DFT results

Formula; Symmetry; System; Theory; Remark; Result
Pt3TeSe5; -; 2D form; HSE06; doubtful; electron affinity 3.89 eV
MgAl2O4 (magnesium aluminum oxide); Imma; neutral antisite Mg on the Al sublattice (Mg_Al) (4-fold site), 28-atom supercell; PBE; doubtful: the moment doesn't fit the electron count, so bands are partly filled on this k-mesh; "net spin moment of the cell 0.500 μB; largest spin moment on one atom 0.157 μB"
In5GaN6; P3m1; neutral N monovacancy (V_N) (site 5 of 6), vs. pure elements, 36 atoms/cell; PET-OMat-S (machine-learned potential); -; defect formation energy 1.33 eV
TiNbC2; R-3m; neutral C vacancy, 28-atom cell, from the pure elements; PBE; doubtful: it includes the strain energy of another functional's geometry; defect formation energy 0.25 eV